First-principles data

crystal  space group  system  method  remark  result
Ge  -  substitutional Rh  HSE06  an unsure finite-size correction; unreliable, as a larger cell changes the relaxation energy greatly; this method missed its lab check on levels  average vibrational quantum for electron capture by a centre of charge 0 18 meV
InP  -  Rh dopant on an In site  DD-RSH-CAM  a charge may not be stable; unreliable, as a larger cell changes the relaxation energy greatly  average vibrational quantum for electron capture by a centre of charge +1 23 meV
zinc-blende GeSi  F-43m, no. 216  Sr dopant on a Si site  DD-RSH-CAM  not converged with the cell's size; a charge may not be stable; unreliable, as a larger cell changes the relaxation energy greatly  mean phonon energy ħω for hole capture at q = -1 21 meV
diamond cubic Si  Fd-3m  Pd on Si's site  DD-RSH-CAM  unreliable, as a larger cell changes the relaxation energy greatly  mean phonon energy ħω for hole capture at q = -1 37 meV